hexagonal MgV4AlC2 (P-6m2) / vdW-DF-C09 / formation enthalpy: -0.44 eV/atom
InAlSb2 (Cmmm) / r2SCAN / formation enthalpy: 0.08 eV/atom